Computed values

- C4H5N3O5 in P-1: HSE06+D3(BJ) (remark: doubtful: it includes the strain energy of another functional's geometry) ΔHf -0.52 eV per atom
- cubic Pt7Sn in Fm-3m, cubic: DFT-LDA compression modulus 274 GPa
- tetragonal Ba2OPb2Sb2 in I4/mmm, tetragonal: r2SCAN meta-GGA near-Fermi-level density of states (DOS, window half-width ≈ 0.2 eV) 0.155 states/eV per atom
- AsSbSeTe2, sheet: DFT (PBEsol) (remark: doubtful) electron affinity (EA) 4.80 eV
- triclinic tetrathiafulvalene (C6H4S4): HSE12 calculated smallest valence-to-conduction band gap at the same k-point 3.000 eV, mh* (harmonic average over directions) 2.344 mₑ
- pyrochlore O7Sc2Si2 in Fd-3m, cubic: r2SCAN0 calculated smallest valence-to-conduction band gap at the same k-point 6.889 eV
- C1b MnNiSb, ε_biax = +2.25% in the (001) plane: DFT (PBEsol) near-Fermi-level density of states (DOS, window half-width ≈ 0.2 eV) 0.250 states/eV per atom, ⟨vF⟩ 7.998 10⁵ m/s, spin polarization P close to the Fermi level 94.87 %, maximum spin magnetic moment on a single atom 3.641 μ_B, E_strained − E_unstrained 9.480 meV per atom, mean in-plane normal stress in the tension-positive convention 4.089 GPa; vs expt.: unstrained MnNiSb (half-Heusler, F-43m): ordered moment 3.85 μB (for Mn, spin moment only, XMCD sum rules)
- tetragonal Co3Si5W in I-4m2, tetragonal: PET-OMat-S (machine-learned potential) (remark: without LO-TO splitting) maximum zone-center phonon frequency (no LO-TO splitting) 392 cm-1
- orthorhombic Al6NbRu2 in Fmmm, orthorhombic: DFT (PBEsol) ΔHf -0.38 eV per atom
- cubic Fe4InTi in F-43m, cubic: AM05 (remark: doubtful: it includes the strain energy of another functional's geometry) ΔHf -0.14 eV per atom
- monoclinic Hf4STe9Zr in Cm, monoclinic: rVV10 volume per atom 30.7 Å^3/atom
- rhombohedral C5Pb4Si in R3m, rhombohedral: MN15-L near-Fermi-level density of states (DOS, window half-width ≈ 0.2 eV) 0.358 states/eV per atom
- ScBN2 in P3m1: HSE06 hybrid DFT calculated electronic band gap 3.16 eV
- monoclinic CdO7Si2Sn in C2, monoclinic: v2-sregTM effective mass of electrons 0.37 mₑ
- Sc6RuTe2 in P-62m: DFT (PBEsol) volume per atom 21.3 Å^3/atom
- naphthalene (C10H8): SevenNet-0+D3(BJ) (machine-learned potential) lowest Γ-point phonon frequency excluding acoustic modes (imaginary reported as negative) 65.01 cm-1
- PtCo4Ni3 in Pmm2: BLYP magnetization M 1.11 μB per atom
- NbIr2Co in Ama2: HSEsol+SOC calculated electronic band gap 0.00 eV
- monoclinic PdTe5 in C2/m, monoclinic, ε_biax = +1% in the (001) plane: PET-OMat-S (machine-learned potential) E_strained − E_unstrained 0.855 meV per atom, mean in-plane normal stress in the tension-positive convention 0.437 GPa
- Au2Se in P-3m1: r2SCAN meta-GGA volume per atom 20.1 Å^3/atom
- NbMo2CrN2 in P4mm: HSE06 hybrid DFT (remark: doubtful) magnetization M 0.29 μB per atom
- rhombohedral In4P4SeZn in R3m, rhombohedral: HSE06 hybrid DFT volume per atom 25.3 Å^3/atom
- cubic NpZn3 in Pm-3m, cubic: optPBE-vdW (remark: not the ground state) ΔHf 0.19 eV per atom
- antiperovskite Ba3OSn in Pm-3m, cubic, -3% uniaxial deformation along [001]: r2SCAN meta-GGA (remark: without LO-TO splitting) maximum zone-center phonon frequency (no LO-TO splitting) 217 cm-1